First-principles data

crystal, symmetry, case, functional, remark, result
monoclinic CdMg3Te5Zn, "Pm, No. 6", -, PBEsol, -, average distance from Zn to its 4 nearest neighbors 2.669 Å; average distance from Mg to its 4 nearest neighbors 2.783 Å
rhombohedral BiLi2NbO6, "R-3, No. 148", "(11-20) slab, 5.2 Å thick", MACE-MPA-0+D3(BJ) (machine-learned potential), -, surface energy σ 0.98 J/m2
neighborite (F3MgNa), -, "(100) slab, 11.0 Å thick", PBEsol, -, calculated minimum direct energy gap 5.931 eV
tetragonal Al7MgP8, "P-4m2, No. 115", two widely spaced dopants, PBEsol, doubtful, pair interaction energy (negative = attractive) 0.113 eV
GaFe3O6, R3, -, PBEsol, -, calculated density 6.039 g/cm^3; average nearest-neighbour interatomic distance 1.900 Å; a 4.896 Å; c 13.24 Å; average distance from Fe to its 6 nearest neighbors 1.959 Å; average distance from Ga to its 6 nearest neighbors 1.991 Å
wurtzite MgTe, -, "(10-10) slab, 15.8 Å thick", r²SCAN, -, ionization energy 6.14 eV
A15 Mo3Al, Pm-3n, "neutral Al-on-Mo antisite, 32-atom cell", PBEsol, -, "avg. 1NN radial relaxation around the defect (+ outward, − inward) 0.002 Å; largest atomic shift in the host crystal 0.043 Å"
cubic Au2S, "Pn-3m, No. 224", "Bi(S) defect, on 1 of 8 sublattice sites", PET-OMat-S (machine-learned potential), -, energy of substitution 2.13 eV
rhombohedral Co3IrSi4, "R3, No. 146", -, GFN1-xTB (tight binding), -, C44 67.43 GPa; νH 0.337
monoclinic O4TaTi, "P2_1/c, No. 14", -, HSE06, -, magnetic moment 0.17 Bohr magnetons per atom
hexagonal-diamond Ge, "P6_3/mmc, No. 194", "(0001) slab, slab thickness 10.0 Å, H-passivated", rSCAN, doubtful: it includes the strain energy of another functional's geometry, surface energy referenced to the bulk and molecular H2 0.261 J/m2
orthorhombic AsGa3PSb, "Imm2, No. 44", "(010) slab, 8.1 Å thick", HSE06, -, calculated Eg 1.30 eV